Crystal & System & Theory & Remark & Result \\
\hline
hydrogen-terminated silicon (110) surface (one H per topmost atom) after uptake of 0.8 HF per square nanometer & recoil ejection of H from the surface, momentum imparted along the outward normal to H lying 1.14 Å below the uppermost atom and held to the surface by 1 H-Si bond, 1.25 nm² surface cell at 0 K & PBEsol on r2SCAN geometries & the same calculation in r2SCAN missed its lab check on differences between elements' cohesive energies & single-point removal energy of neutral H with no geometry optimization 3.67 eV \\
clean Pt(110) surface & recoil ejection of Pt from the surface, kick along the outward normal to the outermost Pt, 7 Pt-Pt bonds to the surface, 0.87 nm² cell at 0 K & RPBE on r2SCAN geometries & the same calculation in r2SCAN missed its lab check on differences between elements' cohesive energies & single-point removal energy of neutral Pt with no geometry optimization 5.02 eV \\